Compound; Symmetry; System; Theory; Result
Ru; P6₃/mmc; Al-Cl complex (substitutional Al and off-center substitutional Cl on two Ru sites), 96-site supercell, pair separation 3.15 Å, lattice-site separation 2.65 Å, no common host neighbors, Cl coordinated by 4 Ru; DFT-r2SCAN; "relaxation volume change ΔV_rel on pairing -0.4 Å3; greatest distance moved by a host atom 0.08 angstrom; partial charge on aluminum from Bader analysis 1.90 e; closest Al-Ru contact 2.67 angstrom; off-centre shift of aluminum relative to its lattice site 0.01 angstrom; partial charge on chlorine from Bader analysis -0.50 e"
Mo; Im-3m; substitutional Ti-P pair (both on Mo sites), 108-site supercell, pair separation 3.03 Å, lattice-site separation 3.15 Å, 4 common host neighbors; DFT-r2SCAN; "relaxation volume change ΔV_rel on pairing 0.1 Å3; greatest distance moved by a host atom 0.02 angstrom; partial charge on titanium from Bader analysis 1.19 e; closest Ti-Mo contact 2.72 angstrom; off-centre shift of titanium relative to its lattice site 0.05 angstrom; partial charge on phosphorus from Bader analysis -1.04 e"